SrTa2O6 (P4/mmm) by PBEsol -> heat of formation -3.10 eV/atom
SiSn (I-4), -1.6% biaxial strain in the (001) plane by GFN1-xTB (tight binding) -> strain energy 2.129 meV atom⁻¹, average in-plane normal stress (+ tensile, − compressive) -0.578 GPa
trigonal SrRuTeO6 (No. 149), biaxially strained by -1.5% in the (0001) plane by PBEsol -> mean atomic volume 13.9 Å³ per atom
cubic MgVRh2 (No. 225) by PET-OMat-S (machine-learned potential) -> polycrystalline longitudinal sound velocity 5.428 km/s, shear sound speed (polycrystalline) 2.461 km/s, Debye temperature (elastic) 340.4 K
triclinic GaCl3 (No. 2) by r²SCAN+D3(BJ) -> cell parameter a 6.761 Å, unit-cell parameter b 6.841 Å, lattice parameter c 6.846 Å, mass density 2.566 g/cm³, average nearest-neighbor distance ⟨dNN⟩ 2.159 Å, minimum first-shell distance around Ga 2.105 Å [observed: density 2.47 g/cm³ (triclinic)]
C3H6Te (P21/c) by HSE06+D3(BJ) -> computed minimum direct band gap 1.928 eV
tetragonal CaO2 (No. 139), under an applied pressure of 12 GPa by LDA -> mean atomic volume 10.2 Å³ per atom
Co2AgCu2 (R-3m) by PBEsol -> mean atomic volume 12.2 Å³ per atom
La2AgGa (Fm-3m) by WC -> D(E) averaged from about 0.2 eV below to about 0.2 eV above EF 1.125 states/eV per atom, mean Fermi speed 2.648 10⁵ m/s
triclinic W2Ga3 (No. 2) by AM05 (remark: doubtful: it includes the strain energy of another functional's geometry) -> heat of formation 0.11 eV/atom
tetragonal CO2 (No. 136) by rVV10 -> lowest optical-branch frequency at the BZ center (negative for an imaginary mode) 101.3 1/cm
tetragonal Al5SiS4 (No. 87) by PBEsol -> heat of formation -0.54 eV/atom
hexagonal TaWIr6 (No. 187) by MACE-MPA-0 (machine-learned potential) (remark: without LO-TO splitting) -> maximum zone-center phonon frequency (no LO-TO splitting) 179 1/cm
GdVO4 (I41/amd), -2.4% uniaxial strain along [001], other dimensions held by MVS -> maximum local spin moment 6.742 μB
Co5In2Ni (R3m), on the lattice of Co5Pd2Ni by r²SCAN -> D(E) averaged from about 0.2 eV below to about 0.2 eV above EF 0.677 states/eV per atom, spin polarization near EF -53.93 %, maximum local spin moment 2.012 μB
tetragonal Fe4PtMn4 (No. 139) by SevenNet-l3i5 (machine-learned potential) -> heat of formation -0.07 eV/atom